Computed values

Formula	Symmetry	System	Method	Lowest barrier to long-range interstitial H migration from a machine-learned interatomic potential [eV]
rhombohedral magnesium zirconate (MgZrO<sub>3</sub>)	R3c, no. 161	ion: H, by: interstitial, directions: 1	a learned potential (on structures that it relaxed and DFT didn't)	0.718